Computed values

compound & case & theory & remark & result \\
\hline
Ge(001)-(2×1) with no spectator adsorbates around the reaction site & reaction SiH3* → SiH2* + H* (decomposition of an adsorbed fragment; the group's H moves to a surface Ge atom that is bonded to its site, and its Si atom bonds to a surface Ge atom that is bonded to its site) at neighbouring atoms of two dimers in one row (Ge-SiH3 and Ge-H), 2.56 nm² surface cell & r2SCAN+rVV10 & a state with two lone dangling bonds may have a lower, spin-polarized form & length of the new H-Ge bond in the product 1.55 Å; length of the new Si-Ge bond in the product 2.39 Å \\
otherwise clean Si0.5Ge0.5(001)-2×1, strained to the lattice of Si (−2.0%) & reaction SiH2* → SiH* + H* (decomposition of an adsorbed fragment; the group's H moves to a surface Ge atom that is bonded to its site) bridging neighbouring atoms of two dimers in one row (Si and Si), 2.36 nm² cell & r2SCAN+rVV10 & one random arrangement of the alloy; the reference surface relaxed to a lower form & length of the new H-Ge bond in the product 1.54 Å \\